DFT results

Task: estimate the PET-OMAD-S (machine-learned potential) result for NaHTe (C2).
Answer: lowest optical phonon at the zone centre (negative if imaginary) 32.14 cm⁻¹

Q: What does vdW-DF2 give for Sr2MgN6C6O6 (R-3)?
A: The volume is 11.2 Å³ per atom.

Task: estimate the DFT-PBEsol result for LiZn2ScSe4 (I-42m) (at p = 1 GPa).
Answer: volume 23.3 Å³ per atom

Task: estimate the HSE12s result for NaCl-type SnSb.
Answer: density of states within about 0.4 eV of the Fermi level 0.343 states/eV per atom

Q: What does DFT-HSE06 give for brownmillerite Sr2In2O5 (Ima2) (+1.6% uniaxial strain along [100], other dimensions held)?
A: The calculated band gap is 2.25 eV.

Task: estimate the DFT-HSE06 result for CdBiSbTe (R3m).
Answer: calculated band gap 0.47 eV

Q: What does SCAN+rVV10 give for La3Y3In2GaGe3 (C2)?
A: The density of states within about 0.4 eV of the Fermi level is 0.686 states/eV per atom.

Task: estimate the DFT-r2SCAN result for ScInO2 (P63/mmc).
Answer: volume 14.0 Å³ per atom

Q: What does DFT (LDA) give for HfS2 (R-3m) (uniaxially strained by +0.5% along [0001])?
A: The energy relative to the unstrained cell is -0.082 meV/atom and the uniaxial stress, positive in tension is 0.172 GPa.

Q: What does DFT-PBEsol give for Ag3CuNi2Sn2 (Amm2) (remark: without LO-TO splitting)?
A: The highest zone-center phonon frequency is 205 cm⁻¹.

Task: estimate the DFT-HSE06 result for Ru2Al3 (I4/mmm).
Answer: formation energy -0.90 eV per atom

Q: What does DFT (LDA) give for Pt2InZn (Pmmm)?
A: The volume is 15.3 Å³ per atom.

Q: What does EAM (force field) give for NiAg5 (Cmmm) (+1.5% (001) biaxial strain)?
A: The energy relative to the unstrained cell is 1.963 meV/atom and the mean in-plane stress, positive in tension is 1.230 GPa.

Q: What does DFT-PBEsol give for Y2AgSi (Fm-3m)?
A: The density of states within about 0.2 eV of the Fermi level is 0.842 states/eV per atom, the mean Fermi velocity is 2.637 10⁵ m/s, the shear modulus (Hill average) is 32.63 GPa, the Young's modulus (Hill average) is 86.43 GPa, the elastic constant C11 is 110.2 GPa and the elastic constant C12 is 68.04 GPa.

Task: estimate the DFT (LDA) result for Ge2As2Te5 (P-3m1).
Answer: calculated smallest direct gap 0.236 eV

Q: What does PET-MAD-S 1.6 (machine-learned potential) give for Cd2HfO4 (C2/m) (+0.75% (001) biaxial strain)?
A: The energy relative to the unstrained cell is 0.657 meV/atom and the mean in-plane stress, positive in tension is 1.043 GPa.